TaB (Cmcm) (monocrystalline with (001) top facet, current flow in the plane of that facet and normal to [100], zero surface specularity) was studied in r2SCAN + a Boltzmann size-effect model (remark: not checked against measurements; its bulk resistivity comes from a calculation that missed its lab check), where its square-wire resistivity at 295 K (5 nm wide) equals 30.1 μΩ cm, its square-wire resistivity at 295 K (10 nm wide) equals 19.4 μΩ cm and its square-wire resistivity at 295 K (20 nm wide) equals 13.8 μΩ cm.

Within ωB97M-V//ωB97X-D3(BJ), gaseous InH(hmds) (name: (bis(trimethylsilyl)amido)hydridoindium) (remark: not checked against measurements) is found to have an adiabatic ionization energy of 5.90 eV.

Within r2SCAN meta-GGA, Ir (Fm-3m) (in shear on (111) along [-1-12], other stresses relaxed) is found to have a strain normal to the plane (at 1.4% shear strain) of 0.0 %, a strain normal to the plane (at 3.5% shear strain) of 0.1 %, a strain normal to the plane (at 7% shear strain) of 0.4 %, a strain normal to the plane (at 10.5% shear strain) of 1.0 % and a strain normal to the plane (at 14% shear strain) of 1.8 %.

Within HSE06 hybrid DFT, oxygen-vacancy–nitrogen complex near the interface of an amorphous SiO2 film on amorphous InGaZnO4 (3.3 Å into the a-InGaZnO4 from interface 1) (remark: one site in one model; includes a wider rearrangement of the stack; a lower structure may be missing; not checked against measurements) is found to have a binding energy (positive if bound) relative to a free N atom (charge +2 before and after) of 1.47 eV and a binding energy (positive if bound) relative to a free N atom (Fermi level at the CBM of amorphous InGaZnO4) of 3.82 eV.